RbYSnTe3 [P21/m]; r2SCAN+rVV10; electrons per atom (filled shells, Te 5s) 1.8; band centre from the valence band top (filled shells, Te 5s) -10.69 eV; electrons per atom (filled shells, Te 5p) 4.6; band centre from the valence band top (filled shells, Te 5p) -2.09 eV